Crystal & System & Theory & Remark & net areal density of Cu atoms added per cycle at 100 °C [atoms/nm²] & net areal density of Cu atoms added per cycle at 200 °C [atoms/nm²] \\
\hline
thermal ALD of Cu on Cu(111) from Cu(P(CH3)3)(acac), then Si2H6 & doses: 10 Pa for 2 s then 100 Pa for 10 s, with 5 s purges, acac: acetylacetonate & a mean-field microkinetic model on RPBE//rev-vdW-DF2 (worse than guessing on published processes) & this model missed its lab check; the model has no sink for the precursor's carbon, so any that stays limits growth; no growth of Cu, with solid Cu15Si4 favoured; that may be false, as this functional puts deposition too far uphill & 0.00 & 0.00 \\